At the HSE06 level, Ga in place of Si near the interface of amorphous SiO2 atop amorphous InGaZnO4 in model 2 (distance to interface 1 = 5.7 Å, in a-SiO2, O coordination number 4) (remark: one site in one model; this method missed its lab check) shows a thermodynamic transition level ε(0/-1) relative to the valence band maximum of amorphous InGaZnO4 of 0.31 eV, an E_CBM(a-InGaZnO4) − ε(0/-1) of 2.31 eV, a thermodynamic transition level ε(0/-1) relative to the valence band maximum of amorphous SiO2 of 1.47 eV and an E_CBM(a-SiO2) − ε(0/-1) of 6.00 eV.
At the HISS level, C on O's site with added H near the interface of amorphous HfO2 on amorphous InGaZnO4 (3.1 Å into the amorphous InGaZnO4 from interface 1) (remark: one site in one model; a metastable level in HSE06; the passivant doesn't stay bonded at the defect; includes a wider rearrangement of the stack; an unsure charge correction; its depth differs with its charge; the same calculation in HSE06 missed its lab check) shows a thermodynamic transition level ε(+6/+5) relative to the valence band maximum of amorphous InGaZnO4 of 1.06 eV.
According to TASK, N_O near the a-Al2O3/a-InGaZnO4 interface (within non-crystalline InGaZnO4, 6.6 Å from interface no. 2) (remark: one site in one model; a metastable level in HSE06; includes a wider rearrangement of the stack; an unsure charge correction; the same calculation in HSE06 missed its lab check) has a thermodynamic transition level ε(+5/+4) relative to the valence band maximum of amorphous InGaZnO4 of 1.26 eV and a thermodynamic transition level ε(+4/+3) relative to the valence band maximum of amorphous InGaZnO4 of 1.43 eV.